Calculated properties

crystal & space group & case & method & defect formation enthalpy ΔH_f [eV] \\
\hline
HfInSe₂ & R3m & neutral selenium vacancy (site 1 of 2), 28-atom supercell, referenced to the pure elements & DFT-PBEsol & 3.43 \\
V₃SnO₈ & P2 & neutral oxygen vacancy (site 3 of 4), 24-atom supercell, referenced to the pure elements & DFT-PBEsol & 4.45 \\
GaF₃ & Cmcm & neutral fluorine vacancy (site 2 of 4), supercell of 24 atoms, under gallium-rich conditions & DFT-HSE06 & 2.07 \\
ordered Ba₀.₇₅Ca₀.₂₅Se & P4/mmm & neutral selenium vacancy (next to 2 Ba and 4 Ca), 32-atom supercell, referenced to the pure elements & DFT-r2SCAN & 4.81 \\